Calculated properties

Crystal & Symmetry & Case & Functional & Remark & Result \\
\hline
WC-type ZrSe & P$\bar{6}$m2 & (11$\bar{2}$0) face, t$_{film}$ = 10.6 Å & DFT-LDA & - & electronic DOS in a window of about ±0.2 eV centered on the Fermi energy 0.763 states/eV per atom \\
SrAu2Sn2 & P4/nmm & (100) surface, 7.0 Å film & PET-OMat-S (machine-learned potential) & - & specific surface energy 0.56 J m-2 \\
Sc2VC2 & C2/c & (010) surface, 14.5 Å film & GGA-PBEsol & - & WF 2.91 eV \\
La2Pt6Pd2P & Cm & neutral La interstitial, 33-atom cell & GGA-PBEsol & - & electronic DOS in a window of about ±0.4 eV centered on the Fermi energy 0.443 states/eV per atom \\
CsScS$_{2}$ & R3m & - & r2SCAN meta-GGA & - & average volume per atom 26.0 Å³/atom \\
SO$_{3}$ & P2$_{1}$/c & Se$_\text{O}$ defect (site 2 of 3), 1 of 24 replaced & MACE-MPA-0+D3(BJ) (machine-learned potential) & - & ΔE$_{sub}$ 3.04 eV \\
Zr$_{4}$N$_{5}$ & I4/m & (100) face, t$_{film}$ = 10.8 Å & HSE06 hybrid DFT & - & WF 2.18 eV \\
Fe$_{2}$Co$_{5}$Ni$_{2}$Si & P4/mmm & (110) face, t$_{film}$ = 3.5 Å & GGA-PBEsol & - & net spin moment 1.39 Bohr magnetons per atom \\
LuCrO$_{4}$ & I4$_{1}$/amd & (110) face, t$_{film}$ = 4.9 Å & r2SCAN meta-GGA & - & specific surface energy 0.85 J m-2 \\
La4Ni3O8 & Fmmm & Al substituting for Ni (site 1 of 2), 1 in 6 & r²SCAN+rVV10 & - & electronic DOS in a window of about ±0.4 eV centered on the Fermi energy 0.087 states/eV per atom; spin polarization near the Fermi level 36.05 %; total spin moment per cell 4.707 μB; largest atomic spin magnetic moment 1.013 μB \\
TiTaO$_{4}$ & P2/c & (001) face, t$_{film}$ = 10.0 Å & v2-sregTM & - & EA 3.74 eV \\
Ge2SSe & P3m1 & Sb substituting for Se, 1 in 9 & vdW-DF-C09 & - & electronic DOS in a window of about ±0.4 eV centered on the Fermi energy 0.118 states/eV per atom \\
ZrVSe$_{4}$ & P2$_{1}$ & neutral Zr$_\text{i}$ defect, 24-atom host supercell, chemical potentials taken from the elemental phases & GGA-PBEsol & - & E$_{form}$ -1.75 eV \\
Fr2RuF6 & P-3m1 & neutral Ru interstitial, 27-atom cell, from the pure elements & r²SCAN+rVV10 & doubtful: it includes the strain energy of another functional's geometry & E$_{form}$ 4.34 eV \\
Ba$_{2}$LuIrO$_{6}$ & Fm$\bar{3}$m & Pb$_\text{Ir}$ defect, 1 of 4 replaced & DFT-LDA & - & electronic DOS in a window of about ±0.4 eV centered on the Fermi energy 0.353 states/eV per atom; spin polarization near the Fermi level -29.35 %; total spin moment per cell 6.977 μB; largest atomic spin magnetic moment 1.176 μB \\
LaCo & R$\bar{3}$m & Au$_\text{Co}$ defect, 1 of 14 replaced & WC & doubtful: it includes the strain energy of another functional's geometry & ΔE$_{sub}$ -0.46 eV \\